Calculated properties

formula; symmetry; case; functional; remark; result
CaHfO₆Sc₂; #146; -; r2SCAN meta-GGA; -; "strongest infrared line wavenumber 327 cm⁻¹; integrated intensity of the strongest infrared absorption band 2035 km/mol; total IR intensity 10367 km/mol; highest polar longitudinal optical phonon frequency 705 cm⁻¹"
F₃OSb; #19; temp. 600 K; r2SCAN meta-GGA; -; "upper cut-off frequency enclosing 50% of the integrated spectral thermal conductivity κ(ω) for 100 nm grains 46 cm⁻¹; upper cut-off frequency enclosing 90% of the integrated spectral thermal conductivity κ(ω) for 100 nm grains 459 cm⁻¹"
AlCuS₄Zr; #74; electrons; r²SCAN + spin-orbit coupling; The undoped crystal's own electrons and holes change the coefficient by 10 μV/K or more up to 10¹⁸ per cm³ at 300 K, up to 10¹⁹ at 600 K and up to 10¹⁹ at 900 K, and the second set's often at heavier doping and lower temperature too. Those values hang on the gap, and on giving electrons and holes the same relaxation time. r2SCAN usually makes a gap too narrow. HSE06 gives these bands a gap of 0.86 eV; "thermoelectric power at 600 K and a carrier density of 1e+18 cm⁻³ -92 μV K⁻¹; thermoelectric power at 600 K and a carrier density of 1e+19 cm⁻³ -181 μV K⁻¹; thermoelectric power at 600 K and a carrier density of 1e+20 cm⁻³ -103 μV K⁻¹"
CuK₂NbSe₄; #70; -; r²SCAN+rVV10; -; "√⟨u_a²⟩ of Nb at 298 K 0.096 Å; b-axis RMS displacement of Nb at 298 K 0.121 Å; √⟨u_c²⟩ of Nb at 298 K 0.120 Å; √⟨u_a²⟩ of Se at 298 K 0.128 Å; b-axis RMS displacement of Se at 298 K 0.157 Å; √⟨u_c²⟩ of Se at 298 K 0.154 Å"
BaTi2F10; C2/c; -; r2SCAN meta-GGA; -; "Ba-projected ⟨ω_ph⟩ 93 cm⁻¹; Ti-projected ⟨ω_ph⟩ 359 cm⁻¹; F-projected ⟨ω_ph⟩ 309 cm⁻¹"
BBiS₄Sn; #4; holes; HSE06 + spin-orbit coupling; -; "thermoelectric power at 300 K and a carrier density of 1e+18 cm⁻³ 571 μV K⁻¹; thermoelectric power at 300 K and a carrier density of 1e+19 cm⁻³ 373 μV K⁻¹; thermoelectric power at 300 K and a carrier density of 1e+20 cm⁻³ 180 μV K⁻¹; thermoelectric power at 300 K and a carrier density of 1e+21 cm⁻³ 35 μV K⁻¹"
BIN₂Sr₂; #11; temp. 300 K; r2SCAN meta-GGA; -; "median velocity of phonons carrying heat along the best-conducting direction 1.2 km s⁻¹; median τ of heat-carrying phonons along the κ_max direction 5.9 ps"
BiIn₂O₆Sc; #146; -; r2SCAN meta-GGA; -; "high-frequency dielectric constant ε_∞ 5.07; ionic dielectric constant 19.7; refractive index 2.25; birefringence 0.068; reflectivity below the band gap 0.148; electronic polarizability α_e 18.3 Å³ per formula unit"